Crystal  Symmetry  Theory  Remark  Formation energy per atom [eV atom⁻¹]
TiWCu  P4/nmm  DFT (PBEsol)  -  -0.14
Hf2Ti3Pt  R-3m  WC  doubtful: it includes the strain energy of another functional's geometry  -0.44
LiYTe2  R-3m  hybrid DFT (HSE06)  doubtful: it includes the strain energy of another functional's geometry  -1.53
Mg2HgZnTeS3  Cm  DFT (r2SCAN)  -  -1.00